Formula & Symmetry & System & Functional & Result \\
\hline
ZnLi3 & Fm-3m, cubic & bismuth on the zinc site (Bi(Zn)), substituted fraction x = 1/8 & PBE+D3(BJ) & density of states N(E) averaged over approximately E_F ± 0.4 eV 0.398 states/eV per atom \\
CoFeB & Ima2, orthorhombic & - & GGA-PBEsol & density of states N(E) averaged over approximately E_F ± 0.4 eV 0.820 states/eV per atom; spin polarization near the Fermi level -29.95 %; maximum spin magnetic moment on a single atom 1.899 μB \\